CaCoNiAs2 (I-4m2) by DFT-PBEsol => net moment 0.18 μB/atom
MnP-type tungsten phosphide (Pnma), (100) facet, 11.4 Å film by DFT-PBEsol => mean distance to the nearest neighbour 2.443 Å, distance between the film's outermost nuclei 10.25 Å, shortest distance between two atoms 2.410 Å